- BO adsorbed on Mo(111): r2SCAN+rVV10//rev-vdW-DF2 (remark: the same calculation in rev-vdW-DF2 missed its lab check) formation energy (against BH3(g), H2O(g) and H2(g)) -3.02 eV